DFT results

[PBE] tetragonal ordered CoGa₀.₅Al₀.₅ (#123), (110)-plane biaxial strain: +2%: strain normal to the (110) plane = -1.372 %
[PBEsol] Pb3SnRu2O9 (P4/mmm), +1.5% biaxial strain in the (110) plane: strain normal to the (110) plane = -1.370 %
[PBE] tetragonal BaSrTiRuO₆ (#99), (110)-plane biaxial strain: -1.5%: strain normal to the (110) plane = 1.043 %
[PBE] tetragonal ordered CeSn₀.₅Si₀.₅O₄ (#119), (110)-plane biaxial strain: -2%: strain normal to the (110) plane = 2.775 %
[PBE] CuAuSn (I4/mmm), -3% biaxial strain in the (110) plane: strain normal to the (110) plane = 4.395 %
[PBEsol] t-hafnium dioxide, (110)-plane biaxial strain: +2%: strain normal to the (110) plane = -0.812 %
[PBEsol] tetragonal ordered Hf₀.₅Zr₀.₅N (#129), (110)-plane biaxial strain: -1.2%: strain normal to the (110) plane = 0.543 %
[PBEsol] tetragonal SrPbRu₂O₆ (#121), (110)-plane biaxial strain: +2%: strain normal to the (110) plane = -1.599 %
[PBE] NaGdGa6 (P4/mmm), -1.5% biaxial strain in the (110) plane: strain normal to the (110) plane = 1.120 %
[PBEsol] Pb2TiSnO6 (P4mm), +3.6% biaxial strain in the (110) plane: strain normal to the (110) plane = -2.386 %
[PBE] tetragonal ordered CdS₀.₅Te₀.₅ (#115), (110)-plane biaxial strain: +0.5%: strain normal to the (110) plane = -0.666 %
[PBE] tetragonal ordered BaZr₀.₅Ti₀.₅O₃ (#123), (110)-plane biaxial strain: -2.4%: strain normal to the (110) plane = 1.653 %
[PBEsol] La4MnFe3Si4 (P-4m2), +1.5% biaxial strain in the (110) plane: strain normal to the (110) plane = -0.558 %
[PBEsol] Pb2ZrSnO6 (P4mm), +0.5% biaxial strain in the (110) plane: strain normal to the (110) plane = -0.392 %
[PBEsol] ScSi2TaO8 (I-4m2), +1.5% biaxial strain in the (110) plane: strain normal to the (110) plane = -1.721 %
[PBE] tetragonal Cu₆PtGa (#123), (110)-plane biaxial strain: -3%: strain normal to the (110) plane = 3.746 %
[PBE] tetragonal CoPd₂Ni (#123), (110)-plane biaxial strain: -1.5%: strain normal to the (110) plane = 1.515 %
[PBE] tetragonal MnSe (manganese(II) selenide) (#119), (110)-plane biaxial strain: -3.6%: strain normal to the (110) plane = 4.851 %
[r2SCAN] tetragonal AlB₃N₄ (#115), (110)-plane biaxial strain: -3%: strain normal to the (110) plane = 1.887 %
[PBE] tetragonal YScInN₃ (#107), (110)-plane biaxial strain: +1.5%: strain normal to the (110) plane = -1.053 %
[PBEsol] epsilon-TiH2 (I4/mmm), +1% biaxial strain in the (110) plane: strain normal to the (110) plane = -1.677 %
[PBE] tetragonal ordered K₀.₅Na₀.₅TaO₃ (#123), (110)-plane biaxial strain: -2.4%: strain normal to the (110) plane = 1.682 %
[PBE] chalcopyrite copper indium selenide (#122), (110)-plane biaxial strain: +1%: strain normal to the (110) plane = -0.816 %
[r2SCAN] tetragonal PbSrTa₂O₆ (#123), (110)-plane biaxial strain: +0.75%: strain normal to the (110) plane = -0.837 %